{"compound": "YSi3", "space_group": "I4/mmm", "method": "r2SCAN", "average Bader charge of Y [e]": 1.60, "average Bader charge of Si [e]": -0.53}
{"compound": "Ca3PtGa3Sn2", "space_group": "P-62m", "method": "r2SCAN", "rigidity modulus [GPa]": 38.1, "Young's modulus of elasticity [GPa]": 94.5, "negative ratio of transverse to axial strain": 0.24, "D_calc [g/cm³]": 6.25, "inverse volume compressibility [GPa]": 60.0, "universal anisotropy": 0.43}
{"compound": "Cu2Cd3Br8", "space_group": "C2/m", "method": "HSE06", "theoretical VBM–CBM gap [eV]": 2.90}
{"compound": "SrPd3Si2", "space_group": "Imma", "method": "HSE06", "theoretical VBM–CBM gap [eV]": 0.00}
{"compound": "Ca2CrHfO6", "space_group": "P21/c", "method": "HSE06", "theoretical VBM–CBM gap [eV]": 2.28}
{"compound": "Y6GeAs2Se3", "space_group": "C2/m", "method": "r2SCAN", "Re(ε) at 633 nm": 6.0, "ε″(633 nm)": 6.0}
{"compound": "Sc2Mg2Cu2AuZn", "space_group": "P-4m2", "method": "r2SCAN", "atomic volume [Å^3/atom]": 17.0}
{"compound": "CsTl2Pb", "space_group": "P21/m", "method": "r2SCAN", "E_form [eV per atom]": -0.18}
{"compound": "Sc2Ni3RhSi4", "space_group": "P-4m2", "method": "r2SCAN", "Drude plasma frequency [eV]": 4.56, "√⟨v_F²⟩ [×10⁵ m/s]": 5.35, "ρ_0λ product [×10⁻¹⁶ Ω m²]": 13.1, "min. plasma freq. [eV]": 4.12, "plasma frequency along the direction where it is highest [eV]": 4.76, "best-axis ρλ [×10⁻¹⁶ Ω m²]": 11.7}
{"compound": "AcAgHg2F8", "space_group": "I-4m2", "method": "r2SCAN", "EFG tensor eigenvalue V_zz for Ag [×10²¹ V/m²]": 1.41, "η_Q(Ag)": 0.00, "EFG tensor eigenvalue V_zz for Ac [×10²¹ V/m²]": 9.78, "η_Q(Ac)": 0.00, "EFG tensor eigenvalue V_zz for F [×10²¹ V/m²]": 3.28, "η_Q(F)": 0.93}
{"compound": "Na3Li3CoF8", "space_group": "C2/m", "method": "r2SCAN+U", "theoretical VBM–CBM gap [eV]": 3.91}
{"compound": "C10H4ClMnO4S", "space_group": "P-1", "method": "r2SCAN+rVV10", "E_hull [meV per atom]": 340, "crystal binding energy relative to isolated atoms [eV per atom]": 5.38, "D_calc [g/cm³]": 1.92}